| Formula | Symmetry | Functional | Enthalpy of formation [eV/atom] |
|---|---|---|---|
| Zr₃SiO₈ | I4̄2m | r²SCAN | -3.54 |